Computed values

Task: estimate the PBEsol+DMFT result for a (100)-oriented surface of tetragonal NiPRh in #129 (3.5 Å film).
Answer: theoretical band gap 0.00 eV

Q: What does DFT-HSE06 give for the (100) surface of CeNi2Si2 in I4/mmm (4.0 Å film)?
A: The theoretical band gap is 0.00 eV.
When bulk CeNi2Si2 (I4/mmm) is measured, the band gap is 0 eV (a metal, no gap).

Q: What does DFT-HSE06 give for a (010)-oriented surface of orthorhombic Nb5Te in #65 (13.7 Å film)?
A: The theoretical band gap is 0.00 eV.

Task: estimate the SOGGA result for a (110)-oriented surface of tetragonal Al5CuIr4 in #123 (8.4 Å film).
Answer: theoretical band gap 0.00 eV

Task: estimate the DFT-r2SCAN result for MnZn11Ga in Cm.
Answer: theoretical band gap 0.00 eV

Q: What does DFT-PBEsol give for tetragonal Br5Fr2NbSe in #107?
A: The theoretical band gap is 1.22 eV.

Task: estimate the DFT (LDA) result for the (11-20) surface of CdZn4S2Se3 in R3m (6.0 Å film).
Answer: theoretical band gap 1.84 eV

Q: What does DFT-HSE06 give for a (110)-oriented surface of tetragonal AlFe2 in #141 (7.6 Å film)?
A: The theoretical band gap is 0.00 eV.

Task: estimate the DFT-HSE06 result for a (11-20)-oriented surface of rhombohedral In5N4P in #160 (5.4 Å film).
Answer: theoretical band gap 1.05 eV

Q: What does DFT-HSE06 give for wolframite indium niobate?
A: The theoretical band gap is 4.82 eV.

Task: estimate the DFT-r2SCAN result for a (110)-oriented surface of orthorhombic IrOTi3 in #63 (5.7 Å film).
Answer: theoretical band gap 0.00 eV

Q: What does DFT (LDA) give for a (110)-oriented surface of orthorhombic AsCaMgSbSr in #36 (8.7 Å film)?
A: The theoretical band gap is 0.93 eV.

Task: estimate the DFT (LDA) result for Zn3HgS4 in P63mc.
Answer: theoretical band gap 1.36 eV

Q: What does DFT-HSE06 give for the (001) surface of PBr5 in Pbcm (8.4 Å film)?
A: The theoretical band gap is 2.57 eV.

Task: estimate the HSE03 result for rhombohedral Mo2TaW2 in #166.
Answer: theoretical band gap 0.00 eV

Q: What does DFT-PBEsol give for a (11-20)-oriented surface of trigonal Ag2BiPSr2 in #156 (4.6 Å film)?
A: The theoretical band gap is 0.67 eV.

Task: estimate the DFT-r2SCAN result for monoclinic Ge8Pd3Pt3 in #10.
Answer: theoretical band gap 0.00 eV

Q: What does DFT-PBEsol give for orthorhombic Al3Cu2Fe3 in #71?
A: The theoretical band gap is 0.00 eV.

Q: What does DFT-HSE06 give for a (001)-oriented surface of monoclinic Cu3Pd8 in #12 (9.4 Å film)?
A: The theoretical band gap is 0.00 eV.

Task: estimate the DFT-HSE06 result for a (10-10)-oriented surface of trigonal Al3CoRu2 in #164 (10.8 Å film).
Answer: theoretical band gap 0.00 eV

Task: estimate the DFT-PBEsol result for hexagonal IrN3Sr3 in #176.
Answer: theoretical band gap 0.00 eV

Task: estimate the DFT-r2SCAN result for a (010)-oriented surface of orthorhombic Sn5Sr in #71 (6.9 Å film).
Answer: theoretical band gap 0.00 eV

Task: estimate the DFT-HSE06 result for cubic CoHfMnNb in #216.
Answer: theoretical band gap 0.00 eV

Task: estimate the DFT-r2SCAN result for a (10-10)-oriented surface of hexagonal Ag3CuIn3 in #194 (14.4 Å film).
Answer: theoretical band gap 0.00 eV

Q: What does WC give for Cs6KNaS4 in I-42m?
A: The theoretical band gap is 1.98 eV.

Task: estimate the HSEsol result for tetragonal AsNi2PPdRh in #99.
Answer: theoretical band gap 0.00 eV

Task: estimate the DFT-r2SCAN result for a (11-20)-oriented surface of trigonal AuInPd2Sn2 in #164 (9.1 Å film).
Answer: theoretical band gap 0.00 eV

Q: What does DFT-HSE06 give for Ru2RhAl3 in P-3m1?
A: The theoretical band gap is 0.00 eV.

Task: estimate the HSE03 result for a (101) surface slab of Cu4Ni2Y (about 8 Å thick (on the ordered crystal's own axes), with Pd for the outermost Cu).
Answer: theoretical band gap 0.00 eV

Task: estimate the EV93 result for the (001) surface of Y2Pt6Al in C2/m (12.0 Å film).
Answer: theoretical band gap 0.00 eV

Q: What does DFT-HSE06 give for Ca6SnSiO2 in I4/mmm?
A: The theoretical band gap is 0.45 eV.

Q: What does r²SCAN+SOC give for the (010) surface of Ti5Ge in Cmmm (12.7 Å film)?
A: The theoretical band gap is 0.00 eV.